DFT (r2SCAN) predicts that tetragonal Rh3Zn5 intermetallic (space group #139) has a N_4d(E_F) of Rh in states/(eV·Rh atom) of 0.31 and a N_3d(E_F) of Zn in states/(eV·Zn atom) of 0.010.
r2SCAN+rVV10 shifted to the HSE06 gap predicts that cubic cesium technetium iodide Cs2TcI6 (space group #225) has a coefficient of direct absorption for 589 nm light of 0.89 per μm and an ideal solar cell efficiency for a 0.5 μm thick absorber with direct absorption only of 18.3 %.